Simulation summary

crystal, space group, system, theory, result, experimental value
NbTaTi₂Si₄, #47, "neutral niobium-on-silicon antisite defect (site 2 of 2), 32-site supercell", r²SCAN, density of states within about 0.4 eV of the Fermi level 0.529 states/eV per atom, -
omega-phase Zr, -, "(0001) slab, film thickness 8.3 Å", AM05, density of states within about 0.2 eV of the Fermi level 1.458 states/eV per atom, -
ZnCl₂, #166, "atomically thin sheet, layer count 1", HSE06@PBE, theoretical smallest direct gap 6.065 eV, -
LaNi₂Si, #166, "neutral silicon vacancy defect, 32-atom supercell, elemental reference states", PBEsol, formation energy 3.57 eV, -
ordered W₀.₅Mo₀.₅Si₂, #12, "(100) slab, film thickness 15.8 Å", PBE, work function 4.49 eV, -
PtS₂, #205, -, r²SCAN, formation energy -0.18 eV per atom, "PtS2 (P-3m1): formation enthalpy = -26 kcal/mol, or -0.376 eV/atom (298 K)"
ordered SnS₁.₅Se₀.₅, #12, "atomically thin sheet, number of layers: 2", PET-OMAD-S+D3(BJ) (machine-learned potential), cleavage energy 0.52 J/m², -
ZnSiN₂, #160, "(11-20) slab, film thickness 6.1 Å", HSE06@PBE, ionization energy 6.64 eV, -